At the DFT-r2SCAN level, LaAuCdAs₂ (P3m1) shows a volume of 25 Å³ per atom. At the DFT-r2SCAN level, CoInAlSe₄ (I4̄) shows a volume of 26 Å³ per atom.